Formula  Space group  System  Method  Result
Cu5In  P-62m  -  r²SCAN  density 9.21 g/cm³; energy above competing phases 35 meV/atom; cohesive energy 3.63 eV/atom; states at Fermi level 0.28 per eV per atom
Zr3SnN  Pm-3m, no. 221  -  r²SCAN  density 7.33 g/cm³; energy above competing phases 207 meV/atom; cohesive energy 5.96 eV/atom; states at Fermi level 1.32 per eV per atom
Mg2VBr6  C2/m, no. 12  -  r2SCAN+U+rVV10  density 4.07 g/cm³; energy above competing phases 0 meV/atom
AsF5  P63/mmc, no. 194  -  r2SCAN+D4  density 3.32 g/cm³; energy above competing phases -335 meV/atom
Sc3ZnO  Pm-3m, no. 221  -  r²SCAN  density 4.37 g/cm³; energy above competing phases -53 meV/atom; cohesive energy 4.80 eV/atom; states at Fermi level 0.42 per eV per atom
Fe4Co  I4/mmm, no. 139  -  r²SCAN  density 8.12 g/cm³; energy above competing phases -6 meV/atom; cohesive energy 4.79 eV/atom; states at Fermi level 0.41 per eV per atom
HfPt  P-3m1, no. 164  no spin  r²SCAN  density 16.96 g/cm³; cohesive energy 7.07 eV/atom; states at Fermi level 0.623 per eV per atom
AgCd2AlTe4  I-42m, no. 121  -  r²SCAN  density 5.48 g/cm³; energy above competing phases 1 meV/atom; cohesive energy 2.71 eV/atom